Simulation summary

crystal & space group & method & remark & energy of mixing from Bi2TeO6 and Bi2SO6 in the Ccce structure [meV/atom] \\
\hline
Bi4TeSO12 & C222 & HSE06 & doubtful: it includes the strain energy of another functional's geometry & 24.21 \\